{"formula": "trigonal Ga6 N1 Zr10", "sg": "P-31m", "case": "neutral zirconium vacancy defect (site 3 of 3), supercell of 34 atoms", "xc": "r2SCAN meta-GGA", "average DOS within approximately ±0.4 eV of the Fermi level [states/eV per atom]": 0.754}
{"formula": "BaCa3Pt6Cu2", "sg": "R3m", "xc": "r2SCAN meta-GGA", "average DOS within approximately ±0.4 eV of the Fermi level [states/eV per atom]": 0.437, "Hill-averaged shear modulus GH [GPa]": 46.52, "isotropic Young's modulus in the Voigt–Reuss–Hill (VRH) scheme [GPa]": 123.5, "alloy formation enthalpy from the R-3m parent compounds Ca2Pt3Cu and Ba2Pt3Cu [meV atom⁻¹]": 19.42, "Poisson's ratio νH in the Hill approximation": 0.327, "longitudinal wave velocity of the polycrystalline aggregate [km/s]": 3.971}
{"formula": "tetragonal Bi2 K2 Sc2 Se1", "sg": "I4/mmm", "xc": "r2SCAN meta-GGA", "average DOS within approximately ±0.4 eV of the Fermi level [states/eV per atom]": 0.246}
{"formula": "trigonal Ga5 Ir1 Zr3", "sg": "P31m", "xc": "GGA-PBEsol", "average DOS within approximately ±0.4 eV of the Fermi level [states/eV per atom]": 0.432}
{"formula": "RhPd3Te6", "sg": "R3", "xc": "rev-vdW-DF2", "remark": "doubtful", "average DOS within approximately ±0.4 eV of the Fermi level [states/eV per atom]": 0.489}
{"formula": "tetragonal Cu1 Ni1 Ti1 W1", "sg": "P4mm", "xc": "SOGGA", "remark": "doubtful: the average over energy may be far from the value at the Fermi level itself, and can even change the other way", "average DOS within approximately ±0.4 eV of the Fermi level [states/eV per atom]": 0.930}
{"formula": "tetragonal Ga4 In1 Ir1 Y1", "sg": "P4/mmm", "xc": "mBEEF", "average DOS within approximately ±0.4 eV of the Fermi level [states/eV per atom]": 0.287}
{"formula": "Sc3InHf2N6", "sg": "Pm", "xc": "r2SCAN+D3(BJ)", "average DOS within approximately ±0.4 eV of the Fermi level [states/eV per atom]": 0.182}
{"formula": "monoclinic S4 Se4 Sn3 Ta1", "sg": "P2/m", "case": "neutral sulfur vacancy defect (next to 3 Sn), supercell of 24 atoms", "xc": "DFT-LDA", "average DOS within approximately ±0.4 eV of the Fermi level [states/eV per atom]": 0.305}
{"formula": "Ba3AlGaGeSi", "sg": "Cc", "xc": "WC", "average DOS within approximately ±0.4 eV of the Fermi level [states/eV per atom]": 0.496}
{"formula": "YPtAuIn", "sg": "F-43m", "xc": "GGA-PBEsol", "average DOS within approximately ±0.4 eV of the Fermi level [states/eV per atom]": 0.458}
{"formula": "tetragonal Au1 Cu2", "sg": "I4_1/amd", "xc": "HISS", "average DOS within approximately ±0.4 eV of the Fermi level [states/eV per atom]": 0.198}